First-principles data

Task: estimate the DFT (PBE) result for a sheet of NbWS4.
Answer: WF 5.9 eV

Task: estimate the MS2 result for a free-standing 2D crystal of Re2S3Se (remark: doubtful).
Answer: WF 4.4 eV

Task: estimate the rSCAN result for a two-dimensional (2D) nanosheet of TaWSe$_4$.
Answer: WF 5.5 eV

Q: What does DFT (PBEsol) give for a sheet of MoReS4 (-3% biaxial strain in its plane)?
A: The WF is 4.5 eV.

Task: estimate the DFT (PBE) result for a two-dimensional (2D) nanosheet of TeMoO$_6$ (constrained to the WMoO$_6$ lattice) (remark: doubtful).
Answer: WF 8.0 eV

Q: What does SCAN give for a sheet of C (-0.8% biaxial strain in its plane) (remark: doubtful)?
A: The WF is 4.2 eV.

Task: estimate the DFT (PBEsol) result for a two-dimensional (2D) nanosheet of HfSnSe$_4$ (ε$_{biax}$ = -1% in plane).
Answer: WF 5.7 eV

Task: estimate the DFT (PBE) result for a two-dimensional (2D) nanosheet of NbSeTe (ε$_{biax}$ = -2% in plane).
Answer: WF 4.8 eV